Formula  Space group  Case  Functional  Remark  Formation energy [eV]
monoclinic Ni3IrSi4  Pm  neutral iridium on the nickel site (IrNi) (site 2 of 3), 32-atom cell, chemical potentials of the pure elements  r2SCAN  doubtful: it includes the strain energy of another functional's geometry  -0.5
trigonal ordered MoSSe0.5Te0.5  P3m1  neutral molybdenum on the selenium site (MoSe), 24-atom cell, chemical potentials of the pure elements  PET-OMat-S (machine-learned potential)  doubtful: it includes the strain energy of another functional's geometry  4.6
cubic YB6  Pm-3m  neutral vacant yttrium site (VY), Y-rich limit, 28-atom supercell  PBEsol  -  3.3
trigonal ordered Mg0.25Zn0.75O  P3m1  neutral vacant zinc site (VZn) (site 4 of 6), 48-atom cell, chemical potentials of the pure elements  r2SCAN  doubtful: it includes the strain energy of another functional's geometry  6.1
HfTaNbN3  P21/m  neutral Nb vacancy, 24-atom cell, from the pure elements  AM05  doubtful: it includes the strain energy of another functional's geometry  1.0
tetragonal KLaHf2O6  I-42m  neutral vacant oxygen site (VO) (4-fold site), 40-atom cell, chemical potentials of the pure elements  r2SCAN  -  6.9
Na2PtC2  P-3m1  neutral C vacancy, 30-atom cell, from the pure elements  PBE  -  4.0
CuAu-type CuInSe2  -  neutral interstitial helium (He_{i}), 32-atom cell, chemical potentials of the pure elements  r2SCAN  -  0.6
SnC  P63mc  neutral Sn interstitial, 36-atom cell, Sn-rich  PET-OMat-S+D3(BJ) (machine-learned potential)  -  7.7
hexagonal ZrWAlC  P-6m2  neutral interstitial nitrogen (N_{i}), 32-atom cell, chemical potentials of the pure elements  PBEsol  -  -1.1
tetragonal ordered In0.5Ga0.25Al0.25N  I-4  neutral vacant nitrogen site (VN), 32-atom cell, chemical potentials of the pure elements  SevenNet-l3i5 (machine-learned potential)  -  2.9
tetragonal ordered Hf0.5Zr0.5O2  P-4m2  neutral vacant oxygen site (VO) (10-fold site), +2.4% biaxial (001) strain, 48-atom supercell, elemental reference states  MACE-MPA-0 (machine-learned potential)  -  4.4
Sn3N4  P31c  neutral N vacancy (site 2 of 4), 28-atom cell, N-rich  MACE-MPA-0 (machine-learned potential)  -  0.1
tetragonal LuTe2  P4/nmm  neutral vacant tellurium site (VTe) (5-fold site), Te-rich limit, 24-atom supercell  PBEsol  -  3.3
rhombohedral PtTe  R-3m  neutral vacant platinum site (VPt), -1% biaxial (0001) strain, 28-atom supercell, Te-rich conditions  PBE  -  1.0
hexagonal ordered GaTe0.5Se0.5  P63mc  neutral tellurium on the selenium site (TeSe), 72-atom cell, chemical potentials of the pure elements  r2SCAN+D3(BJ)  -  0.4
hexagonal WMo2VSe8  P-6m2  neutral vacant selenium site (Va_{Se}) (site 2 of 4), 36-atom cell, chemical potentials of the pure elements  PBE  doubtful: it includes the strain energy of another functional's geometry  1.2
tetragonal Co3NiSi8  I4/mmm  neutral nickel self-interstitial (Ni_{i}), 24-atom cell, chemical potentials of the pure elements  PET-OMat-S (machine-learned potential)  -  -0.2
ordered Sb2Se0.5Te2.5  -  neutral selenium on the tellurium site (SeTe) (site 2 of 3) in a sheet, 20-atom cell, chemical potentials of the pure elements  PBE+SOC  doubtful: it includes the strain energy of another functional's geometry  -0.2
rutile CrO2  P42/mnm  neutral H interstitial, 24-atom cell, Cr-rich  PBEsol  -  -0.7
monoclinic TiWAl6  C2/m  neutral vacant aluminum site (VAl) (next to 8 Al, 2 Ti and 2 W), 24-atom cell, chemical potentials of the pure elements  PBE  -  1.6
orthorhombic ordered Sn0.5Ge0.25Si0.25O2  Cmmm  neutral vacant oxygen site (VO) (next to 1 Ge and 2 Sn), 24-atom cell, chemical potentials of the pure elements  MACE-MPA-0 (machine-learned potential)  -  4.4
tetragonal SrHfRu2Si2  P4mm  neutral vacant hafnium site (VHf), 24-atom cell, chemical potentials of the pure elements  PBE  -  1.4
cubic NaI  Fm-3m  neutral vacant iodine site (VI), Na-rich limit, 32-atom supercell  PBEsol  -  0.8
orthorhombic ordered W0.75Mo0.25Se2  Pmm2  neutral vacant tungsten site (VW) (site 3 of 3), 24-atom cell, chemical potentials of the pure elements  vdW-DF-C09  doubtful: it includes the strain energy of another functional's geometry  4.7
Mo  Im-3m  neutral Mo interstitial, 32-atom cell, from the pure elements  PBEsol  doubtful  8.1
GeSiO4  Cmmm  neutral Si vacancy, 24-atom cell, from the pure elements  vdW-DF-cx  doubtful: it includes the strain energy of another functional's geometry  14.0
CaSrF4  R-3m  neutral Ca vacancy, 24-atom cell, from the pure elements  PBE  doubtful: it includes the strain energy of another functional's geometry  13.6
hexagonal NbMoS2Se2  P-6m2  neutral molybdenum on the selenium site (MoSe), 24-atom cell, chemical potentials of the pure elements  rev-vdW-DF2  -  3.7
rhombohedral GeSb2Te4  R-3m  neutral vacant tellurium site (VTe) (next to 3 Ge and 3 Te), 28-atom cell, chemical potentials of the pure elements  r2SCAN  -  0.6
In6PAs5  P3m1  neutral In vacancy (site 1 of 6), 36-atom cell, from the pure elements  PBEsol  -  3.9
cubic Ta3Ti  Fm-3m  neutral vacant titanium site (VTi), Ti-rich limit, 32-atom supercell  PBE  doubtful  2.2